First-principles data

rhombohedral V<sub>3</sub>AlO<sub>6</sub> [R-3, no. 148] | r²SCAN | modulus of rigidity (G): 92 GPa | tensile modulus: 240 GPa
monoclinic Sn<sub>2</sub>OHCl<sub>2</sub>F<sub>3</sub> [C2/m, no. 12] | r2SCAN+rVV10 | modulus of rigidity (G): 8 GPa | tensile modulus: 21 GPa
trigonal MgPb<sub>2</sub>Cl<sub>6</sub> [P-3, no. 147] | r2SCAN+rVV10 | modulus of rigidity (G): 11 GPa | tensile modulus: 29 GPa
PbSn2O6 [P42/mnm] | r²SCAN | modulus of rigidity (G): 81 GPa | tensile modulus: 211 GPa